crystal  symmetry  functional  result
YRhSn2  Cmcm, No. 63  DFT-r2SCAN  ρλ figure of merit along the worst transport axis 23.0 ×10⁻¹⁶ Ω m²
Pd6In5Sn  Cmmm, No. 65  DFT-r2SCAN  ρλ figure of merit along the worst transport axis 12.7 ×10⁻¹⁶ Ω m²
Sr4Au9Ga13  P-6m2, No. 187  DFT-r2SCAN  ρλ figure of merit along the worst transport axis 33.0 ×10⁻¹⁶ Ω m²
Zr4PS5  C2/m, No. 12  DFT-r2SCAN  ρλ figure of merit along the worst transport axis 72.7 ×10⁻¹⁶ Ω m²
AuSn2Bi  R3m  r2SCAN+rVV10  ρλ figure of merit along the worst transport axis 13.2 ×10⁻¹⁶ Ω m²
CaAu11Si  C2/m, No. 12  DFT-r2SCAN  ρλ figure of merit along the worst transport axis 18.0 ×10⁻¹⁶ Ω m²
AuSb4  P21/c, No. 14  r2SCAN+rVV10  ρλ figure of merit along the worst transport axis 26.5 ×10⁻¹⁶ Ω m²
Ba2PdAu  P4/mmm, No. 123  DFT-r2SCAN  ρλ figure of merit along the worst transport axis 18.5 ×10⁻¹⁶ Ω m²
La8Ir4Pt  C2/m, No. 12  DFT-r2SCAN  ρλ figure of merit along the worst transport axis 30.4 ×10⁻¹⁶ Ω m²; spin polarization of the current 16 %
Ti2RuRh9  P4/mmm, No. 123  DFT-r2SCAN  ρλ figure of merit along the worst transport axis 16.4 ×10⁻¹⁶ Ω m²
Ba3In2Si2  Immm, No. 71  DFT-r2SCAN  ρλ figure of merit along the worst transport axis 395 ×10⁻¹⁶ Ω m²
AgCr3O9  C2221, No. 20  r2SCAN+U  ρλ figure of merit along the worst transport axis 199 ×10⁻¹⁶ Ω m²; spin polarization of the current 100 %